DFT results

| formula | symmetry | system | theory | remark | result |
|---|---|---|---|---|---|
| a-Al2O3 (7.2 OH/nm²) | - | reaction MoCl5 → MoCl4* + Cl* at a full inhibitor layer of 1,2,4-triazole (bound by triazole + OH* → C2H2N3* + H2O; 2.7 per nm²), 1.11 nm² surface unit cell, gas-phase pressure of 10 Pa | transition-state theory on HSE06-D3(BJ)//r²SCAN+rVV10 | not checked against measurements; from a constrained structure, not a true saddle; one patch of a glass that a learned potential made; the product can fall back, so it assumes a further step that takes 1 s; the slab has a lower form; the top may be a constrained point on the way into the layer; with estimated vibrations | log₁₀ of the net reaction rate per surface site (s⁻¹) at 250 °C, side reactions ignored -1.1; log₁₀ of the net reaction rate per surface site (s⁻¹) at 400 °C, side reactions ignored -1.5; log₁₀ of the net reaction rate per surface site (s⁻¹) at 550 °C, side reactions ignored -3.7 |
| a-SiO2 (4.1 OH/nm²) | - | reaction O-[C2H6ClSi]* + Hf(NMe2)4 → O-Hf(NMe2)3* + [C2H6ClSi]NMe2 (Hf(NMe2)4 = tetrakis(dimethylamido)hafnium) at a full inhibitor layer of dichlorodimethylsilane (bound by SiMe2Cl2 + H* → SiC2H6Cl* + HCl; 2.8 per nm²), 1.45 nm² supercell | HSE06-D3(BJ)//r²SCAN+rVV10 | not checked against measurements; an unconfirmed saddle; one patch of a glass that a learned potential made; the slab has a lower form | TS energy relative to separated reactants 2.10 eV; ΔE‡ (from the adsorbed state) 2.85 eV |
| 4H-silicon carbide | - | Ge–vacancy complex (GeSi–VC), 4H polytype, charge +1, spin 1/2, on the hexagonal site of Si and the quasi-cubic site of C, about Cs symmetry, nucleus: Si with 3 C at 1.85 to 1.90 Å, with the most spin, mean of 2 alike | r²SCAN on HSE06 geometries | the isotropic part lacks core polarization | isotropic part of the ²⁹Si hyperfine tensor -148 MHz; silicon-29 dipolar hyperfine coupling constant (A∥ − A_iso)/2 -18.1 MHz |
| gaseous CHCOH | - | 10 Pa in N2 diluent (100 Pa) | unimolecular rate theory on ωB97M(2)//PBE0-D3(BJ) | the same calculation in ωB97M-V missed its lab check on main-group rates; faster routes may be missing | common logarithm of the upper bound to the total one-step unimolecular thermal decomposition rate in s⁻¹ at 100 °C -28.0; common logarithm of the upper bound to the total one-step unimolecular thermal decomposition rate in s⁻¹ at 200 °C -19.4; common logarithm of the upper bound to the total one-step unimolecular thermal decomposition rate in s⁻¹ at 300 °C -13.9; common logarithm of the upper bound to the total one-step unimolecular thermal decomposition rate in s⁻¹ at 400 °C -10.0 |
| one Na atom on a free-standing graphene membrane with a F-terminated nanopore made by removing one six-membered ring, with 6 rim atoms bearing one F each | - | - | r²SCAN+rVV10 | not checked against measurements; leaving the opening costs more | through-sheet diffusion barrier from where the atom lands 0.25 eV |
| gaseous W(O)Me2 | - | name: dimethyloxotungsten | r²SCAN-D4//ωB97X-D3(BJ) | not checked against measurements; a ground state's spin is unsure | IP_vert 8.22 eV; adiabatic ionisation energy 7.17 eV; VEA 0.94 eV; adiabatic electron affinity EA_ad 0.99 eV |
| molybdenum disilicide | I4/mmm | C11b structure, uniaxial compression along [110], all other stress components relaxed | DFT (r2SCAN) | - | (V − V_0)/V_0 at 0.8% strain in compression -0.6 %; (V − V_0)/V_0 at 2% strain in compression -1.5 %; (V − V_0)/V_0 at 4% strain in compression -2.9 %; (V − V_0)/V_0 at 6% strain in compression -4.2 %; (V − V_0)/V_0 at 8% strain in compression -5.4 %; (V − V_0)/V_0 at 10% strain in compression -6.5 % |
| Y-doped polar orthorhombic Hf0.5Zr0.5O2 (Pca2₁) with Y on 6.25% of cation sites and charge-compensating vacancies on 1.56% of O sites | - | (111) film, equibiaxial strain +3%, one SQS realization, cell contents Hf15Zr15Y2O63 | DFT (r2SCAN) | not checked against measurements | unit-cell edge length a 5.341 Å; lattice parameter b 5.139 Å; c-axis lattice constant 5.148 Å |
| borophosphosilicate glass with three B and two P to 14 Si (modelled as Si28B6P4O75) | - | one HCl molecule, at one cell's bottleneck, centred 1.49 Å from the nearest atom of the undisturbed glass, closest contact H to O 1.97 Å | PBE0-D3(BJ) on r²SCAN+rVV10 geometries | not checked against measurements; the glass is a bond-switching model; for the intact gas, which may also react with the glass; the gas reacts beyond the saddle | bottleneck energy of the easiest permeation path through the glass, relative to the permeant in vacuum 1.86 eV; percolation barrier for diffusion through the glass, measured from the deepest site 2.41 eV |
| TiSi2 | Fddd | Cr on Ti's site, with a the shortest axis and c the longest | LAK + defect scattering theory | not checked against measurements | Tr(Δρ_0)/(3c) (c → 0) 9.28 μΩ cm per at.% |
| Ru(PhEt)(chd) adsorbed on Ru(0001) precovered with 5.0 H per nm² | - | 1.59 nm² cell, PhEt: ethylbenzene, chd: 1,3-cyclohexadiene | RPBE//rev-vdW-DF2 | the same calculation in rev-vdW-DF2 missed its lab check on clean surfaces; the search may have missed a lower arrangement of the layer | surface binding energy of the adsorbate, E_b (negative if bound) 0.47 eV; adsorption energy difference from the bare surface (positive if weaker) 0.08 eV |
| acetylacetone (enol) adsorbed on β-Si3N4(0001) with 6.0 NH2 and 6.0 NH per nm² | - | associative (non-dissociative) adsorption at 0.67 nm⁻² | ωB97M-V//r²SCAN+rVV10 | not checked against measurements; at best metastable, as a reacted form is lower in r2SCAN+rVV10 | adsorption energy, negative when adsorption is favourable -0.57 eV |
| the reaction Ti(CH3CH(CH3)O)(NH)* → Ti(NH)* + CH3CH(CH3)O* on N/Ti-terminated TiN(100) | - | - | optB88-vdW//rev-vdW-DF2 | the same calculation in rev-vdW-DF2 missed its lab check | reaction barrier measured from the adsorbed reactant 2.18 eV |
| bilayer α-In2Se3 with oppositely polarized layers (tetrahedral sides inward) sliding from AcBbA BcCaB into AcBbA CaAbC registry | - | compressive normal stress of 1 GPa across the layers, letters run bottom to top, capital letters denote anions | r²SCAN+rVV10 | not checked against measurements; a layer's own planes slip at some shifts, so it may keep its form only by symmetry | E_DW (shear wall, FK model) 0.809 eV/nm; Frenkel-Kontorova tensile soliton energy 1.475 eV/nm; tensile domain-wall width w from the Frenkel-Kontorova (FK) model 5.33 nm |
| first intermediate in the aqueous cleavage of the Si-Si bond of Si(SiH3)(OH)2-SiH3 (a cluster model of silicon) by OH⁻ | - | 3 further explicit waters, etchant at 1 mol/L, associative path; at this point: adduct | ωB97M-V/SMD//B3LYP-D4 | - | WBI of the Si–Si bond to the leaving group 0.74; IAO charge on the central Si atom 1.23 e; net atomic charge of the leaving Si from IAO population analysis 0.12 e |
| amorphous InGaZnO4 | - | In atom (neighbours O at 2.06, 2.09, 2.13, 2.18 and 2.27 Å; nearest metal Ga at 2.95 Å; 5.28 Å from the defect) at an O vacancy holding one H (charge 0; as H on metal; the missing O was bonded to 2 In and 1 Zn; nearest metals In at 1.9 Å, In at 2.2 Å, Zn at 2.4 Å, Ga at 3.4 Å and Ga at 3.6 Å) | LAK on r²SCAN geometries | a learned potential made the glass; it may ionize in a larger cell; this form is never the stable one in HSE06 | integrated s spin density within the atom's PAW sphere 0.003 electrons; α minus β p-electron population in the atom's PAW sphere 0.001 electrons; on-site d spin population (PAW sphere) 0.000 electrons |
| amorphous multicomponent oxide with In, Ga and Zn cations in a mole ratio of 2:1:1 | - | Ga atom (bonded to 5 O; 3.73 Å from the defect) at interstitial H (charge -1; as H on metal; nearest metals Zn at 1.6 Å, In at 2.0 Å, In at 2.4 Å, Zn at 2.8 Å and Ga at 3.7 Å) | DFT (r2SCAN) | not checked against measurements; a learned potential made the glass; usually not the lowest form at this charge; includes a lasting rearrangement of the glass; without the cell's charged background, about 0.2 eV higher per unit of positive charge; with the core hole its sign may differ | initial-state Ga 1s core-level binding energy shift relative to the Ga average in the defect-free film -0.39 eV; defect-induced initial-state shift in the Ga 1s binding energy of the same atom 0.05 eV |
| perovskite CaTiO3 with 1 N and 1 F both substituting for O per 8 formula units | - | minimum-energy configuration among those examined, symmetry P1, at zero applied stress | r²SCAN+rVV10 | not checked against measurements | Ti-site ECoN 5.8; largest titanium shift from the ideal position 0.18 Å; largest oxygen shift from the ideal position 0.49 Å; largest nitrogen shift from the ideal position 0.48 Å; largest fluorine shift from the ideal position 0.52 Å |
| the reaction BF2* → BF* + F* on Ir(211) | - | - | optB88-vdW//rev-vdW-DF2 | not checked against measurements | surface reaction energy ΔE, each adsorbate in its own cell 0.18 eV |
| single O-for-Al substitution 2.2 Å under the mixed Al–Ir termination of IrAl(110) | - | optimized geometry has O off its nominal site | BEEF-vdW on rescaled rev-vdW-DF2 geometries | the same calculation in rev-vdW-DF2 missed its lab check on pure metals; metastable, as the impurity lies over 1 eV lower away from the site | formation energy of substitutional O on the Al site relative to H2O(g) − H2(g) and Al(s) 6.14 eV |
| In/Nb co-doped tetragonal ZrO2 (P42/nmc) with 12.5% In and 12.5% Nb on the cation sites | - | relaxed lattice parameters and positions (zero stress), one Zr24In4Nb4O64 SQS, no configurational averaging | r²SCAN+rVV10 | - | effective coordination of In atoms 6.0; d_mean(In), bond length 2.180 Å; effective coordination of Zr atoms 6.5; d_mean(Zr), bond length 2.145 Å; effective coordination of Nb atoms 4.8; d_mean(Nb), bond length 1.951 Å |
| beta-Ga2O3 | C2/m | Zn on Ga's site, in its lowest form at each charge | hybrid DFT (HSE06) | the supercell may bias an open shell's anisotropy; not checked against measurements | lowest principal value of the elastic dipole tensor for q = +1, E_F = E_VBM (positive = expansive) 0.4 eV; middle principal elastic dipole moment at charge +1, Fermi level at VBM (sign convention: positive expands the crystal) 6.3 eV; maximum eigenvalue of the elastic dipole tensor P_ij for q = +1 and E_F = E_VBM (positive = expansive) 11.3 eV |
| a-SiOₓ (x = 1.75, Si40O70 model) | - | reaction Si-O + HF → Si-F + H-O of one molecule with one Si-O bond, at a typical bond of length 1.63 Å, where the Si under attack has 3 O and 1 Si neighbors and the departing O has 2 Si, at 147° to the bond | transition-state theory on r²SCAN+rVV10 | not checked against measurements; the glass is a bond-switching model; the attacked bond doesn't fully break; no tunnelling or back reaction | log10 of the pre-exponential factor in s⁻¹ at 900 °C, including the zero-point contribution 12.3 |
| polar orthorhombic (Pca21) HfO2 with Ti on 6.25% of the cation sites | - | (001) film at -2% biaxial strain, one quasi-random Hf30Ti2O64 cell | DFT (r2SCAN) | not checked against measurements | calculated VBM–CBM gap (counting any defect levels) 3.40 eV |
| gas-phase negative ion formation via e⁻ + MnBr2 → MnBr + Br⁻ | - | - | ωB97M-V//ωB97X-D3(BJ) | not checked against measurements | E_th (thermochemical, 0 K) 0.71 eV |
| silicon | - | vacancy–Cl complex (Vac_{Si}–Cl_{i}), overall spin moment 0 μB when the defect charge is +1, 1 μB when it is 0 | HISS | may be a broken-symmetry spin state; such values missed their lab check | emission FWHM at 0 K for hole capture in charge state 0 0.10 eV |
| gas-phase dissociative electron attachment e⁻ + PH2(OMe) → PH(OMe)⁻ + H | - | - | B2GP-PLYP-D3(BJ)//ωB97X-D3(BJ) | not checked against measurements | E_th (thermochemical, 0 K) 2.48 eV |
| Br_S in free-standing monolayer 2H-WS2 | - | - | dielectric-dependent range-separated hybrid r²SCAN | a further charge may be stable | ground-state charge for electron chemical potential at midgap 1 e; most positive thermodynamically stable charge 1 e; lower limit of the stable charge-state range -1 e |
| clean TiC(100) surface | - | reaction MoO2Cl2 → MoO2Cl* + Cl*, 1.21 nm² supercell | rev-vdW-DF2//r²SCAN+rVV10 | r2SCAN+rVV10 missed its lab check on barriers; the saddle may be that of another motion | ΔE‡ (from the adsorbed state) 1.07 eV; TS energy relative to separated reactants -2.19 eV |
| gas-phase reaction Hf(MeCp)Br3 → Hf(MeCp)Br2 + Br | - | - | a collision-limit estimate on PBE0-D3(BJ) | not checked against measurements | upper bound on log10(k∞/s⁻¹) at 200 °C -28.5; upper bound on log10(k∞/s⁻¹) at 300 °C -20.5; upper bound on log10(k∞/s⁻¹) at 400 °C -14.9 |
| Gd-doped polar orthorhombic Hf0.5Zr0.5O2 (Pca2₁) with Gd on 6.25% of cation sites and charge-compensating vacancies on 1.56% of O sites | - | (111) film, -2% biaxial strain, Hf15Zr15Gd2O63 SQS cell, homogeneous polarization switching via Pbcm with O crossing the cation planes | r²SCAN+rVV10 | this method missed its lab check; real films switch at far lower fields | intrinsic coercive field from the maximum slope of the switching path, forward 15.4 MV/cm; ideal coercive field from the steepest point of the switching energy profile, backward 14.4 MV/cm |
| non-crystalline sp² BN | - | one HF molecule, lowest-energy solute site in one amorphous cell, centred 2.67 Å from the nearest atom of the solute-free host, minimum solute–host separation r(H–N) = 1.68 Å | PBE0-D3(BJ) on r²SCAN+rVV10 geometries | not checked against measurements; the glass is a bond-switching model; for the intact gas, which may also react with the glass | incorporation energy relative to the isolated gas species (negative if bound) -0.47 eV |